Compound & Space group & Functional & Remark & Energy of formation [eV/atom] & observed \\
\hline
monoclinic Na1 O3 Ru1 & P2_1/m, No. 11 & MACE-MPA-0 (machine-learned potential) & - & -1.3 & - \\
tetragonal Ba1 N2 Zr1 & P4/nmm, No. 129 & r²SCAN+rVV10 & doubtful: it includes the strain energy of another functional's geometry & -1.6 & - \\
trigonal Si2 Sr1 Y1 Zn2 & P-3m1, No. 164 & MACE-MPA-0 (machine-learned potential) & - & -0.5 & - \\
trigonal C2 S2 Ti3 Zr1 & P3m1, No. 156 & DFT (PBEsol) & - & -1.4 & - \\
tetragonal C1 Si2 Ti6 & P4/mmm, No. 123 & optPBE-vdW & - & -0.5 & - \\
orthorhombic Si9 Sn1 & Imm2, No. 44 & HSE06 hybrid DFT & doubtful: it includes the strain energy of another functional's geometry & 0.1 & - \\
tetragonal cadmium tin nitride (CdSnN2) & I-42d, No. 122 & optB88-vdW & - & 0.1 & - \\
cubic Cl6 Rb2 Se1 & Fm-3m, No. 225 & HSE06 hybrid DFT & - & -1.1 & - \\
tetragonal La1 Mg1 Rh1 Si2 & I-4m2, No. 119 & r2SCAN meta-GGA & - & -0.8 & - \\
hexagonal magnesium germanium nitride (MgGeN2) & P6_3/mmc, No. 194 & HSE06 hybrid DFT & - & 0.2 & - \\
AuSb2 & Pnnm & r2SCAN meta-GGA & - & 0.0 & AuSb2 (Pa-3): formation enthalpy = -19.5 kJ/mol (298 K) \\
trigonal S1 Se3 Te2 Ti3 & P3m1, No. 156 & HSE06+D3(BJ) & - & -1.2 & - \\
tetragonal Ca4 Cu1 Zn1 & P4/mmm, No. 123 & HSE06 hybrid DFT & doubtful: it includes the strain energy of another functional's geometry & -0.1 & - \\
orthorhombic Mo1 V1 Zr1 & Imma, No. 74 & DFT-LDA & doubtful: it includes the strain energy of another functional's geometry & -0.1 & - \\
tetragonal Ba4 Ca1 O5 & I4/m, No. 87 & r2SCAN meta-GGA & - & -2.8 & - \\
Mg3ZnO4 & P3m1 & PBEsol+D3(BJ) & - & -2.4 & - \\
Mg2Zn3S3Se2 & R3m & r2SCAN meta-GGA & - & -1.2 & - \\
tetragonal Ag1 Ga1 Hg2 Se4 & I-42m, No. 121 & HSE06 hybrid DFT & - & -0.4 & - \\
monoclinic Ga1 In1 Se3 & P2_1/m, No. 11 & rVV10 & - & -0.4 & - \\
CaAuP & P63/mmc & DFT-LDA & doubtful: it includes the strain energy of another functional's geometry & -1.0 & - \\
tetragonal Se2 V3 & I4/mmm, No. 139 & DFT-LDA & - & -0.6 & - \\
orthorhombic Ge6 S1 Se3 Te2 & Pmm2, No. 25 & r2SCAN meta-GGA & - & -0.1 & - \\
HfRuVSi2 & I-4m2 & HSE06 hybrid DFT & doubtful & -0.7 & - \\
AgGaSe2 & P42/m & PBEsol+D3 & - & -0.3 & AgGaSe2 (I-42d): formation enthalpy = -239.4 kJ/mol, or -0.6203 eV/atom (298 K, EMF) \\